Y3AlS6 (Cmc21)
functional: r2SCAN+rVV10
ΔH_f: -2.15 eV/atom

SrPtGe2 (Immm)
functional: G0W0@r2SCAN
hot-electron lifetime at 2 eV (G0W0): 8.8 fs
single-shot GW inelastic MFP of excited electrons at 2 eV: 3.4 nm
single-shot GW inelastic MFP of excited electrons at 5 eV: 1.1 nm
G0W0 hole lifetime at 2 eV: 5.5 fs
inelastic mean free path (IMFP) of 2 eV holes from G₀W₀: 1.8 nm